Calculated properties

Task: estimate the HSE06 hybrid DFT result for WTeO6 in R-3.
Answer: formation energy -1.42 eV/atom